Simulation summary

Within PBE0-D3(BJ), gaseous Sc(OH)3 is found to have a coordination bond length Sc-O, central atom to ligand of 1.874 Å, an intrinsic atomic orbital (IAO) charge of the central Sc atom of 1.49 e and a q_Bader(Sc), central atom of 2.14 e. Within B3LYP-D4/C-PCM, the intermediate in the aqueous cleavage of the Sc-O bond of ScF2(H2O)-OSc(OH)2(H2O) (a cluster model of Sc2O3) by HF with H3O⁺ (3 further explicit waters, etchant at 1 mol/L, its parts already together, a path on which the metal first binds the new group; at this point: with the bond whole and a new group other than water on the metal) is found to have a Sc–O distance to the leaving group of 2.095 Å. the first transition state of Sc-O bond breaking in the aqueous etching of Sc2O3 by H3PO4 (modeled with the Sc(OH)F(H2O)-OSc(OH)2(H2O) cluster) (3 further explicit waters, etchant at 1 mol/L, a path on which the metal first binds the new group; at this point: Sc-O forms) was studied in B3LYP-D4/C-PCM, where its Sc–O distance to the leaving group equals 2.058 Å, its unsigned wavenumber of the imaginary mode equals 92 1/cm, its forming Sc–O bond distance equals 3.051 Å and its attack angle relative to the bond to the leaving group equals 76 deg.